| Compound | Symmetry | System | Method | Remark | Result |
|---|---|---|---|---|---|
| Cd3AlGa2Sb3Te3 | Cm, monoclinic | - | DFT-PBEsol | doubtful: the gap is so narrow that the bands may be inverted | electron effective mass 0.03 m_0 |
| AgSnGaF6 | P3, trigonal | - | DFT (r2SCAN) | without LO-TO splitting | maximum zone-center phonon frequency (no LO-TO splitting) 529 cm⁻¹ |
| ZnBe4S2Se3 | Imm2, orthorhombic | - | PBE0-1/3 | - | computed band-gap energy 4.61 eV |
| Mg4SnS5 | Immm | - | DFT (r2SCAN) | without LO-TO splitting | maximum zone-center phonon frequency (no LO-TO splitting) 348 cm⁻¹ |
| In3Al2PSb4 | R3m, rhombohedral | +2% biaxial strain in the (0001) plane | DFT (r2SCAN) | without LO-TO splitting | maximum zone-center phonon frequency (no LO-TO splitting) 413 cm⁻¹ |
| CuGaSTe | I2_12_12_1, orthorhombic | - | DFT-PBEsol | - | lowest zone-centre optic mode frequency (negative when imaginary) 56.45 cm⁻¹ |
| Sr6In2GaSi3 | C2 | - | DFT-PBEsol | - | bulk modulus 38 GPa |
| V3Ru2Ir | C2/m, monoclinic | on the lattice of V3Co2Ir | DFT (r2SCAN) | - | lowest zone-centre optic mode frequency (negative when imaginary) 97.68 cm⁻¹ |
| Ti3SO5 | P31m, trigonal | - | r²SCAN+D3(BJ) | - | formation energy per atom -2.89 eV/atom |
| MgHg2S3 | Imm2, orthorhombic | - | hybrid DFT (HSE06) | - | computed minimum direct band gap 1.511 eV |
| YScIn2N4 | R-3m | - | DD-r²SCANH | - | computed minimum direct band gap 3.245 eV |
| La2MnSn | R3m, rhombohedral | - | LDA (VWN) | not the ground state | near-Fermi-level density of states (DOS, window half-width ≈ 0.2 eV) 1.444 states/eV per atom; Fermi-surface average of vF 1.702 10⁵ m/s; electron spin polarization in an energy window around EF -56.93 %; largest on-site spin moment 3.330 μB |